1. BiSc$_{3}$Se$_{4}$TeS [No. 8]: B3LYP (remark: doubtful: it includes the strain energy of another functional's geometry) energy relative to the composition-weighted average of Bi$_{4}$Se$_{4}$TeS and Sc$_{4}$Se$_{4}$TeS in their C2/m forms 8.252 meV atom⁻¹